NbMoCN (P3m1), under biaxial strain of +1.2% in the (0001) plane by DFT-PBE → calculated bandgap energy 0.00 eV
Ti2MnCo (P4/mmm) by DFT (LDA) (remark: doubtful) → DOS within ~0.2 eV of EF 0.448 states/eV per atom
Ti3Si3N8 (P-6) by DFT-PBE → volume per atom 12.4 Å³ per atom
WZrS2Se2 (P3m1) by rev-vdW-DF2 → volume per atom 21.4 Å³ per atom
Cs2K3AgO2Te (P-4m2) by DFT (r2SCAN) (remark: doubtful) → direction-averaged hole mass mh (harmonic mean) 1.520 m0
AuAgSn2 (P-3m1) by DFT-PBE → volume per atom 23.9 Å³ per atom
AgIn2N (P4/mmm) by MS2 (remark: doubtful: it includes the strain energy of another functional's geometry) → ΔHf 0.79 eV per atom
LaLuO3 (R-3c), at 8 GPa by revPBE+D3(BJ) → electron effective mass m* 0.63 m0
AlBCO, sheet by DFT (r2SCAN) (remark: doubtful) → electron affinity χ 2.56 eV
ZrRu2N3 (P-3m1) by optB86b-vdW → DOS within ~0.2 eV of EF 0.611 states/eV per atom
In8Se5S3 (P3m1) by PBE+D3(BJ) → volume per atom 28.3 Å³ per atom
Fe3Co3Si2 (R3m), under biaxial strain of -4.5% in the (0001) plane by DFT (r2SCAN) (remark: doubtful) → DOS within ~0.2 eV of EF 0.176 states/eV per atom, spin polarization near the Fermi level 85.65 %